Simulation summary

compound  space group  system  theory  remark  result  experiment
Ge₂Te₅  C2/m  -  PET-MAD-S 1.6 (machine-learned potential)  without LO-TO splitting  highest Γ-point phonon frequency 209 cm⁻¹  -
Pd₇GeSi₆  P4/mmm  -  MACE-MPA-0 (machine-learned potential)  without LO-TO splitting  highest Γ-point phonon frequency 251 cm⁻¹  -
VW₃S₈  P6̄m2  at the lattice parameters of W₃VSe₈  r2SCAN+rVV10  -  N(E) within ~0.4 eV of EF 0.111 states/eV per atom; spin polarization near the Fermi level 3.58 %; max. atomic spin moment ms 1.144 μ_B  -
Mg₂Pb₂SSe₃  P4mm  under an applied pressure of 4.5 GPa  mTASK  -  electron effective mass m* 0.31 m0  -
TiC  Cmmm  -  r²SCAN  -  N(E) within ~0.2 eV of EF 0.259 states/eV per atom; Fermi-surface average of vF 5.355 10⁵ m/s  -
PdO₂F₂  P1̄  (100) biaxial strain, ε = +0.8%  rev-vdW-DF2  doubtful  reciprocal of the direction-averaged inverse hole effective mass 3.393 m0  -
SnBa₂O₂S₂  P2₁/m  -  r²SCAN  -  calculated direct gap Eg,dir 2.818 eV  -
SnTi₃  Pm3̄m  (110) biaxial strain, ε = -1.2%  HSE06  doubtful  Fermi-surface average of vF 2.227 10⁵ m/s  -
AlTlCs₂Cl₆  Fm3̄m  ε_biax = +1.5% in the (111) plane, all other strains zero  GLLB-SC  doubtful  electron effective mass m* 0.52 m0  -
RuCu3Co5  I-4m2  -  PET-OMat-S (machine-learned potential)  -  lowest Γ-point phonon frequency excluding acoustic modes (imaginary reported as negative) 65.11 cm⁻¹  -
Rh2NiAl4  R-3m  -  PBEsol  -  mean atomic volume 14.1 Å3/atom  -
perovskite-type Rh₃YB  -  -  HSE06  -  N(E) within ~0.2 eV of EF 0.525 states/eV per atom  -
3R-MoSe₂  -  under uniaxial strain of -2% in the [0001] direction  HSE06+D3  -  cell parameter a 3.269 angstrom; lattice constant c 19.23 angstrom; theoretical density 7.108 g cm⁻³; mean NN distance 2.505 angstrom; shortest Se–neighbor distance in the first coordination shell 2.505 angstrom; maximum distance from Se to its first-shell neighbors 2.506 angstrom  unstrained MoSe2 (2H, P63/mmc): density 6.9 g/cm³; unstrained MoSe2 (3R, R3m): a = 3.296 Å
delta-WN  P-6m2  +2.25% shear strain between [0001] and [1-100]  HSE03  -  calculated E_gap 0.00 eV  -
Al₅Pt₃  C2/m  -  EAM (force field)  doubtful: it relaxed to a cell whose proportions differ from the given one's by over 8%  bulk modulus B0 160 GPa  -
KCsSF₆  P312  -  DD-RSH-CAM  -  calculated direct gap Eg,dir 8.459 eV; median energy of optical transitions 14.98 eV  -